DFT results

trigonal Li2Mg3P4Sn (space group P-3m1, trigonal); the study of doping limits (r2SCAN, against HSE06's band edges); n-type Fermi-level limit below EC 0.10 eV